Calculated properties

- Ge-substituted Hf0.5Zr0.5O2 with the tetragonal P42/nmc structure and an Ge cation fraction of 6.25%, 0% biaxial strain relative to the polar phase's (001) plane, lowest-energy orientation for this phase, one Hf15Zr15Ge2O64 SQS cell: HSE06 on r2SCAN+rVV10 geometries (remark: not checked against measurements; the tetragonal cell is distorted, and is tetragonal only on average) top of the occupied states relative to that of the polar orthorhombic Pca2_1 film, anion-aligned -0.12 eV, anion-aligned conduction band edge, with the polar Pca21 film's conduction band edge as zero 0.34 eV
- bare RuAl (110) substrate, O atom (bonded to Al and 2 Ru of the surface) of reacted RuO4 (split into O2Ru (on Al and Ru) and 2 × O (on Al and Ru)), areal coverage of 1.00 per square nanometer: PBEsol ΔSCF on r2SCAN+rVV10 geometries (remark: its lab check passed, but had no case like this; other products may be lower) O 1s core-level binding energy relative to E_F (calibrated against one experimental peak) 530.11 eV